Simulation summary

Ba4SrTa4O15 (P-3m1) by SevenNet-l3i5 (machine-learned potential) → elastic tensor component C44 44.71 GPa, frequency of the highest optical mode at Γ in the computed cell 830.3 1/cm, νH 0.292, longitudinal wave velocity of the polycrystalline aggregate 5.024 km/s, transverse sound velocity vt of the polycrystalline aggregate 2.721 km/s, Debye temperature from elastic constants 369.2 K
Ca2PdRhSn4 (Amm2), neutral Rh_Sn defect (next to 5 Ca, 2 Pd, 1 Rh and 4 Sn), 32-atom host supercell by r2SCAN+SOC → density of states within about 0.4 eV of the Fermi energy 0.406 states/eV per atom
Cu2Ni7 (10-10) surface (P-62m), 11.7 Å thin film by DFT (PBEsol) → γ_surf 2.05 J/m^2
Zr12Ir2Te3Se (P-6) by PET-OMat-S (machine-learned potential) → volume per atom 21.5 Å³ per atom